A Zn atom (bonded to 4 O; 3.96 Å from the defect) at interstitial H (charge -1; as a hydroxyl; nearest metals Ga at 2.5 Å, Zn at 2.6 Å, Zn at 2.7 Å, Zn at 2.8 Å and Ga at 2.8 Å) in amorphous GaZnO_x (Ga/Zn = 1/2) was studied in r²SCAN (remark: such values missed their lab check; a learned potential made the glass; metals trap two of the electrons, and in HSE06 such forms are almost never as stable as charge +1), where its ⁶⁷Zn quadrupolar coupling constant C_Q equals 11.8 MHz and its asymmetry parameter of the nuclear quadrupole interaction equals 0.44.